Sc₃S₄ (No. 65), spin-orbit: if heavy; r2SCAN meta-GGA; phonon-limited resistivity at 300 K along the most conductive direction (r2SCAN, with any spin-orbit correction) 23.09 uOhm cm; ratio of worst-direction to best-direction resistivity in r2SCAN, after any SOC correction 1.08; phonon-limited resistivity at 77 K from the Ziman formula (r2SCAN, including any spin-orbit correction) 2.21 uOhm cm; d ln ρe-ph/dT at T = 300 K (r2SCAN, SOC-corrected where applicable) 0.396 % per K; Drude momentum relaxation time of electrons at 300 K in r2SCAN, with any spin-orbit coupling correction included 15.4 fs; plasma energy ħω_p (r2SCAN) 3.66 eV
ScCoB₂ (No. 63), spin-orbit: if heavy; r2SCAN meta-GGA; phonon-limited resistivity at 300 K along the most conductive direction (r2SCAN, with any spin-orbit correction) 13.01 uOhm cm; ratio of worst-direction to best-direction resistivity in r2SCAN, after any SOC correction 1.73; phonon-limited resistivity at 77 K from the Ziman formula (r2SCAN, including any spin-orbit correction) 1.08 uOhm cm; d ln ρe-ph/dT at T = 300 K (r2SCAN, SOC-corrected where applicable) 0.466 % per K; Drude momentum relaxation time of electrons at 300 K in r2SCAN, with any spin-orbit coupling correction included 15.2 fs; r2SCAN plasma energy including any spin-orbit correction 4.23 eV
AlTi₄N₃ MAX phase, spin-orbit: if heavy; r2SCAN meta-GGA; phonon-limited resistivity at 300 K along the most conductive direction (r2SCAN, with any spin-orbit correction) 44.04 uOhm cm; ratio of worst-direction to best-direction resistivity in r2SCAN, after any SOC correction 1.03; phonon-limited resistivity at 77 K from the Ziman formula (r2SCAN, including any spin-orbit correction) 2.59 uOhm cm; temperature coefficient of the phonon-limited resistivity at 300 K 0.463 % per K; Drude momentum relaxation time of electrons at 300 K in r2SCAN, with any spin-orbit coupling correction included 39.7 fs; r2SCAN plasma energy including any spin-orbit correction 1.66 eV
ScRh₂In (No. 123), spin-orbit: if heavy; r2SCAN meta-GGA; phonon-limited resistivity at 300 K along the most conductive direction (r2SCAN, with any spin-orbit correction) 7.91 uOhm cm; ratio of worst-direction to best-direction resistivity in r2SCAN, after any SOC correction 1.65; phonon-limited resistivity at 77 K from the Ziman formula (r2SCAN, including any spin-orbit correction) 1.74 uOhm cm; d ln ρe-ph/dT at T = 300 K (r2SCAN, SOC-corrected where applicable) 0.360 % per K; Drude momentum relaxation time of electrons at 300 K in r2SCAN, with any spin-orbit coupling correction included 72.5 fs; plasma energy ħω_p (r2SCAN) 2.51 eV
Ti2AlGe3 (Amm2), spin-orbit: if heavy; r2SCAN meta-GGA; phonon-limited resistivity at 300 K along the most conductive direction (r2SCAN, with any spin-orbit correction) 13.92 uOhm cm; ratio of worst-direction to best-direction resistivity in r2SCAN, after any SOC correction 2.88; Ziman resistivity ρe-ph at T = 77 K 2.54 uOhm cm; d ln ρe-ph/dT at T = 300 K (r2SCAN, SOC-corrected where applicable) 0.389 % per K; Drude momentum relaxation time of electrons at 300 K in r2SCAN, with any spin-orbit coupling correction included 21.2 fs; r2SCAN plasma energy including any spin-orbit correction 3.15 eV
rocksalt InP; r2SCAN meta-GGA; phonon-limited resistivity at 300 K along the most conductive direction (r2SCAN, with any spin-orbit correction) 40.39 uOhm cm; density × phonon-limited electrical resistivity at 300 K 235.7 μΩ cm g/cm³
ScZr₄C₄O (No. 139); r2SCAN meta-GGA; phonon-limited resistivity at 300 K along the most conductive direction (r2SCAN, with any spin-orbit correction) 14.82 uOhm cm
Sc₄TiN₄ (No. 87); r2SCAN meta-GGA; phonon-limited resistivity at 300 K along the most conductive direction (r2SCAN, with any spin-orbit correction) 26.16 uOhm cm
ZrBe2C2 (P-3m1), spin-orbit: if heavy; r2SCAN meta-GGA; phonon-limited resistivity at 300 K along the most conductive direction (r2SCAN, with any spin-orbit correction) 23.28 uOhm cm; ratio of worst-direction to best-direction resistivity in r2SCAN, after any SOC correction 1.15; phonon-limited resistivity at 77 K from the Ziman formula (r2SCAN, including any spin-orbit correction) 1.35 uOhm cm; temperature coefficient of the phonon-limited resistivity at 300 K 0.523 % per K; Drude momentum relaxation time of electrons at 300 K in r2SCAN, with any spin-orbit coupling correction included 32.8 fs; r2SCAN plasma energy including any spin-orbit correction 2.48 eV
Ti₃Zn₄Al₅ (No. 47), spin-orbit: if heavy; r2SCAN meta-GGA; phonon-limited resistivity at 300 K along the most conductive direction (r2SCAN, with any spin-orbit correction) 7.88 uOhm cm; ratio of worst-direction to best-direction resistivity in r2SCAN, after any SOC correction 1.21; phonon-limited resistivity at 77 K from the Ziman formula (r2SCAN, including any spin-orbit correction) 0.77 uOhm cm; d ln ρe-ph/dT at T = 300 K (r2SCAN, SOC-corrected where applicable) 0.403 % per K; Drude momentum relaxation time of electrons at 300 K in r2SCAN, with any spin-orbit coupling correction included 24.4 fs; r2SCAN plasma energy including any spin-orbit correction 4.76 eV
orthorhombic Cu₃Ge, spin-orbit: if heavy; r2SCAN meta-GGA; phonon-limited resistivity at 300 K along the most conductive direction (r2SCAN, with any spin-orbit correction) 6.17 uOhm cm; ratio of worst-direction to best-direction resistivity in r2SCAN, after any SOC correction 1.50; phonon-limited resistivity at 77 K from the Ziman formula (r2SCAN, including any spin-orbit correction) 1.25 uOhm cm; d ln ρe-ph/dT at T = 300 K (r2SCAN, SOC-corrected where applicable) 0.356 % per K; Drude momentum relaxation time of electrons at 300 K in r2SCAN, with any spin-orbit coupling correction included 13.2 fs; r2SCAN plasma energy including any spin-orbit correction 7.06 eV
Y2NiZn (Fm-3m), spin-orbit: if heavy; r2SCAN meta-GGA; phonon-limited resistivity at 300 K along the most conductive direction (r2SCAN, with any spin-orbit correction) 29.98 uOhm cm; ratio of worst-direction to best-direction resistivity in r2SCAN, after any SOC correction 1.00; phonon-limited resistivity at 77 K from the Ziman formula (r2SCAN, including any spin-orbit correction) 6.27 uOhm cm; d ln ρe-ph/dT at T = 300 K (r2SCAN, SOC-corrected where applicable) 0.344 % per K; Drude momentum relaxation time of electrons at 300 K in r2SCAN, with any spin-orbit coupling correction included 9.3 fs; r2SCAN plasma energy including any spin-orbit correction 4.18 eV
LiTi3N4 (Pm-3m), spin-orbit: if heavy; r2SCAN meta-GGA; phonon-limited resistivity at 300 K along the most conductive direction (r2SCAN, with any spin-orbit correction) 23.76 uOhm cm; ratio of worst-direction to best-direction resistivity in r2SCAN, after any SOC correction 1.00; Ziman resistivity ρe-ph at T = 77 K 1.33 uOhm cm; d ln ρe-ph/dT at T = 300 K (r2SCAN, SOC-corrected where applicable) 0.491 % per K; Drude momentum relaxation time of electrons at 300 K in r2SCAN, with any spin-orbit coupling correction included 9.0 fs; r2SCAN plasma energy including any spin-orbit correction 4.79 eV
Li₆Al₂Si (No. 164), spin-orbit: if heavy; r2SCAN meta-GGA; phonon-limited resistivity at 300 K along the most conductive direction (r2SCAN, with any spin-orbit correction) 16.49 uOhm cm; ratio of worst-direction to best-direction resistivity in r2SCAN, after any SOC correction 3.82; phonon-limited resistivity at 77 K from the Ziman formula (r2SCAN, including any spin-orbit correction) 2.39 uOhm cm; d ln ρe-ph/dT at T = 300 K (r2SCAN, SOC-corrected where applicable) 0.401 % per K; Drude momentum relaxation time of electrons at 300 K in r2SCAN, with any spin-orbit coupling correction included 14.0 fs; r2SCAN plasma energy including any spin-orbit correction 4.00 eV
Cu2Zn2Ga (P-3m1), spin-orbit: if heavy; r2SCAN meta-GGA; phonon-limited resistivity at 300 K along the most conductive direction (r2SCAN, with any spin-orbit correction) 5.54 uOhm cm; ratio of worst-direction to best-direction resistivity in r2SCAN, after any SOC correction 1.73; phonon-limited resistivity at 77 K from the Ziman formula (r2SCAN, including any spin-orbit correction) 1.18 uOhm cm; d ln ρe-ph/dT at T = 300 K (r2SCAN, SOC-corrected where applicable) 0.353 % per K; Drude momentum relaxation time of electrons at 300 K in r2SCAN, with any spin-orbit coupling correction included 14.0 fs; r2SCAN plasma energy including any spin-orbit correction 7.37 eV
Nb₃Be₂Ge₂ (No. 71), spin-orbit: if heavy; r2SCAN meta-GGA; phonon-limited resistivity at 300 K along the most conductive direction (r2SCAN, with any spin-orbit correction) 23.38 uOhm cm; ratio of worst-direction to best-direction resistivity in r2SCAN, after any SOC correction 1.18; phonon-limited resistivity at 77 K from the Ziman formula (r2SCAN, including any spin-orbit correction) 3.11 uOhm cm; d ln ρe-ph/dT at T = 300 K (r2SCAN, SOC-corrected where applicable) 0.387 % per K; Drude momentum relaxation time of electrons at 300 K in r2SCAN, with any spin-orbit coupling correction included 12.6 fs; r2SCAN plasma energy including any spin-orbit correction 3.92 eV
ScTiN₂ (No. 166), spin-orbit: if heavy; r2SCAN meta-GGA; phonon-limited resistivity at 300 K along the most conductive direction (r2SCAN, with any spin-orbit correction) 14.39 uOhm cm; ratio of worst-direction to best-direction resistivity in r2SCAN, after any SOC correction 1.06; phonon-limited resistivity at 77 K from the Ziman formula (r2SCAN, including any spin-orbit correction) 0.72 uOhm cm; temperature coefficient of the phonon-limited resistivity at 300 K 0.490 % per K; Drude momentum relaxation time of electrons at 300 K in r2SCAN, with any spin-orbit coupling correction included 9.9 fs; r2SCAN plasma energy including any spin-orbit correction 5.74 eV
Nb₂C (No. 164), spin-orbit: if heavy; r2SCAN meta-GGA; phonon-limited resistivity at 300 K along the most conductive direction (r2SCAN, with any spin-orbit correction) 20.88 uOhm cm; ratio of worst-direction to best-direction resistivity in r2SCAN, after any SOC correction 1.21; phonon-limited resistivity at 77 K from the Ziman formula (r2SCAN, including any spin-orbit correction) 2.54 uOhm cm; d ln ρe-ph/dT at T = 300 K (r2SCAN, SOC-corrected where applicable) 0.415 % per K; Drude momentum relaxation time of electrons at 300 K in r2SCAN, with any spin-orbit coupling correction included 21.4 fs; r2SCAN plasma energy including any spin-orbit correction 3.12 eV
CoNi3Si8 (C2/m), spin-orbit: if heavy; r2SCAN meta-GGA; phonon-limited resistivity at 300 K along the most conductive direction (r2SCAN, with any spin-orbit correction) 6.50 uOhm cm; ratio of worst-direction to best-direction resistivity in r2SCAN, after any SOC correction 1.09; phonon-limited resistivity at 77 K from the Ziman formula (r2SCAN, including any spin-orbit correction) 0.64 uOhm cm; d ln ρe-ph/dT at T = 300 K (r2SCAN, SOC-corrected where applicable) 0.419 % per K; Drude transport lifetime τtr at T = 300 K 32.4 fs; plasma energy ħω_p (r2SCAN) 4.74 eV
LiScNiGa (No. 216), spin-orbit: if heavy; r2SCAN meta-GGA; phonon-limited resistivity at 300 K along the most conductive direction (r2SCAN, with any spin-orbit correction) 44.12 uOhm cm; ratio of worst-direction to best-direction resistivity in r2SCAN, after any SOC correction 1.00; phonon-limited resistivity at 77 K from the Ziman formula (r2SCAN, including any spin-orbit correction) 6.56 uOhm cm; d ln ρe-ph/dT at T = 300 K (r2SCAN, SOC-corrected where applicable) 0.370 % per K; Drude momentum relaxation time of electrons at 300 K in r2SCAN, with any spin-orbit coupling correction included 6.9 fs; r2SCAN plasma energy including any spin-orbit correction 4.02 eV
Mg₂BeSiB₂C₂ (No. 156), spin-orbit: if heavy; r2SCAN meta-GGA; phonon-limited resistivity at 300 K along the most conductive direction (r2SCAN, with any spin-orbit correction) 45.25 uOhm cm; ratio of worst-direction to best-direction resistivity in r2SCAN, after any SOC correction 1.95; phonon-limited resistivity at 77 K from the Ziman formula (r2SCAN, including any spin-orbit correction) 0.98 uOhm cm; temperature coefficient of the phonon-limited resistivity at 300 K 0.621 % per K; Drude momentum relaxation time of electrons at 300 K in r2SCAN, with any spin-orbit coupling correction included 14.3 fs; r2SCAN plasma energy including any spin-orbit correction 2.52 eV
Ti₂GaC MAX phase (No. 194), spin-orbit: if heavy; r2SCAN meta-GGA; phonon-limited resistivity at 300 K along the most conductive direction (r2SCAN, with any spin-orbit correction) 10.80 uOhm cm; ratio of worst-direction to best-direction resistivity in r2SCAN, after any SOC correction 4.91; phonon-limited resistivity at 77 K from the Ziman formula (r2SCAN, including any spin-orbit correction) 1.55 uOhm cm; d ln ρe-ph/dT at T = 300 K (r2SCAN, SOC-corrected where applicable) 0.419 % per K; Drude momentum relaxation time of electrons at 300 K in r2SCAN, with any spin-orbit coupling correction included 22.3 fs; plasma energy ħω_p (r2SCAN) 3.87 eV
Ti₅VGe₁₂ (No. 22), spin-orbit: if heavy; r2SCAN meta-GGA; phonon-limited resistivity at 300 K along the most conductive direction (r2SCAN, with any spin-orbit correction) 17.02 uOhm cm; ratio of worst-direction to best-direction resistivity in r2SCAN, after any SOC correction 1.15; phonon-limited resistivity at 77 K from the Ziman formula (r2SCAN, including any spin-orbit correction) 2.16 uOhm cm; d ln ρe-ph/dT at T = 300 K (r2SCAN, SOC-corrected where applicable) 0.379 % per K; Drude momentum relaxation time of electrons at 300 K in r2SCAN, with any spin-orbit coupling correction included 16.5 fs; r2SCAN plasma energy including any spin-orbit correction 4.08 eV
Pd₅Cu₂In₂ (No. 65), spin-orbit: if heavy; r2SCAN meta-GGA; phonon-limited resistivity at 300 K along the most conductive direction (r2SCAN, with any spin-orbit correction) 6.83 uOhm cm; ratio of worst-direction to best-direction resistivity in r2SCAN, after any SOC correction 1.35; phonon-limited resistivity at 77 K from the Ziman formula (r2SCAN, including any spin-orbit correction) 1.40 uOhm cm; d ln ρe-ph/dT at T = 300 K (r2SCAN, SOC-corrected where applicable) 0.351 % per K; Drude transport lifetime τtr at T = 300 K 28.9 fs; plasma energy ħω_p (r2SCAN) 4.74 eV
Rh2InP (Pmmn), spin-orbit: if heavy; r2SCAN meta-GGA; phonon-limited resistivity at 300 K along the most conductive direction (r2SCAN, with any spin-orbit correction) 11.20 uOhm cm; ratio of worst-direction to best-direction resistivity in r2SCAN, after any SOC correction 2.29; phonon-limited resistivity at 77 K from the Ziman formula (r2SCAN, including any spin-orbit correction) 2.81 uOhm cm; d ln ρe-ph/dT at T = 300 K (r2SCAN, SOC-corrected where applicable) 0.356 % per K; Drude momentum relaxation time of electrons at 300 K in r2SCAN, with any spin-orbit coupling correction included 11.8 fs; r2SCAN plasma energy including any spin-orbit correction 5.27 eV
MoCrC₂ (No. 187), spin-orbit: if heavy; r2SCAN meta-GGA; phonon-limited resistivity at 300 K along the most conductive direction (r2SCAN, with any spin-orbit correction) 9.24 uOhm cm; ratio of worst-direction to best-direction resistivity in r2SCAN, after any SOC correction 2.06; phonon-limited resistivity at 77 K from the Ziman formula (r2SCAN, including any spin-orbit correction) 0.35 uOhm cm; d ln ρe-ph/dT at T = 300 K (r2SCAN, SOC-corrected where applicable) 0.553 % per K; Drude momentum relaxation time of electrons at 300 K in r2SCAN, with any spin-orbit coupling correction included 29.0 fs; r2SCAN plasma energy including any spin-orbit correction 3.89 eV
Ti3VAl2N2 (P3m1), spin-orbit: if heavy; r2SCAN meta-GGA; phonon-limited resistivity at 300 K along the most conductive direction (r2SCAN, with any spin-orbit correction) 24.16 uOhm cm; ratio of worst-direction to best-direction resistivity in r2SCAN, after any SOC correction 3.55; phonon-limited resistivity at 77 K from the Ziman formula (r2SCAN, including any spin-orbit correction) 1.87 uOhm cm; d ln ρe-ph/dT at T = 300 K (r2SCAN, SOC-corrected where applicable) 0.453 % per K; Drude momentum relaxation time of electrons at 300 K in r2SCAN, with any spin-orbit coupling correction included 13.8 fs; r2SCAN plasma energy including any spin-orbit correction 3.34 eV
Sc3B4S (P-6m2), spin-orbit: if heavy; r2SCAN meta-GGA; phonon-limited resistivity at 300 K along the most conductive direction (r2SCAN, with any spin-orbit correction) 13.53 uOhm cm; ratio of worst-direction to best-direction resistivity in r2SCAN, after any SOC correction 2.26; phonon-limited resistivity at 77 K from the Ziman formula (r2SCAN, including any spin-orbit correction) 0.54 uOhm cm; temperature coefficient of the phonon-limited resistivity at 300 K 0.521 % per K; Drude momentum relaxation time of electrons at 300 K in r2SCAN, with any spin-orbit coupling correction included 17.1 fs; r2SCAN plasma energy including any spin-orbit correction 4.15 eV
Na₄Pd₂O (No. 51); r2SCAN meta-GGA; phonon-limited resistivity at 300 K along the most conductive direction (r2SCAN, with any spin-orbit correction) 7.83 uOhm cm
tetragonal CrB (No. 141), spin-orbit: if heavy; r2SCAN meta-GGA; phonon-limited resistivity at 300 K along the most conductive direction (r2SCAN, with any spin-orbit correction) 12.92 uOhm cm; ratio of worst-direction to best-direction resistivity in r2SCAN, after any SOC correction 1.36; phonon-limited resistivity at 77 K from the Ziman formula (r2SCAN, including any spin-orbit correction) 0.61 uOhm cm; d ln ρe-ph/dT at T = 300 K (r2SCAN, SOC-corrected where applicable) 0.467 % per K; Drude momentum relaxation time of electrons at 300 K in r2SCAN, with any spin-orbit coupling correction included 16.6 fs; r2SCAN plasma energy including any spin-orbit correction 4.56 eV
NaCa₂C₆S₂ (No. 160), spin-orbit: if heavy; r2SCAN meta-GGA; phonon-limited resistivity at 300 K along the most conductive direction (r2SCAN, with any spin-orbit correction) 6.81 uOhm cm; ratio of worst-direction to best-direction resistivity in r2SCAN, after any SOC correction 538.30; Ziman resistivity ρe-ph at T = 77 K 0.69 uOhm cm; d ln ρe-ph/dT at T = 300 K (r2SCAN, SOC-corrected where applicable) 0.685 % per K; Drude momentum relaxation time of electrons at 300 K in r2SCAN, with any spin-orbit coupling correction included 40.6 fs; r2SCAN plasma energy including any spin-orbit correction 3.44 eV
Zr₇N₈ (No. 225), spin-orbit: if heavy; r2SCAN meta-GGA; phonon-limited resistivity at 300 K along the most conductive direction (r2SCAN, with any spin-orbit correction) 19.62 uOhm cm; ratio of worst-direction to best-direction resistivity in r2SCAN, after any SOC correction 1.00; phonon-limited resistivity at 77 K from the Ziman formula (r2SCAN, including any spin-orbit correction) 1.54 uOhm cm; d ln ρe-ph/dT at T = 300 K (r2SCAN, SOC-corrected where applicable) 0.448 % per K; Drude momentum relaxation time of electrons at 300 K in r2SCAN, with any spin-orbit coupling correction included 7.1 fs; r2SCAN plasma energy including any spin-orbit correction 5.92 eV